At the r2SCAN with HSE06 band edges level, an aluminum-on-magnesium substitution in MgTa₂O₆ (magnesium tantalate) (space group P4₂/mnm, No. 136) (remark: further charges may be stable) shows an emission FWHM at 300 K for hole capture in charge state 0 of 0.70 eV.
According to r2SCAN with HSE06 band edges, a zirconium-on-lanthanum substitution in La(CN₂)Cl (space group P2₁/m, No. 11) has an emission FWHM at 300 K for hole capture in charge state 0 of 0.62 eV.